Calculated properties

Q: What does r²SCAN-D4//ωB97X-D3(BJ) give for the gas-phase dissociative ionization e⁻ + WCl5(NCO) → WCl5 + NCO⁺ + 2 e⁻ (remark: not checked against measurements)?
A: The thermochemical threshold energy at 0 K is 14.63 eV.

Task: estimate the PBE0-D3(BJ)//ωB97X-D3(BJ) result for the gas-phase dissociative electron attachment e⁻ + TaCl4Br → TaCl3Br⁻ + Cl (remark: not checked against measurements; a ground state's spin is unsure).
Answer: thermochemical threshold energy at 0 K 1.75 eV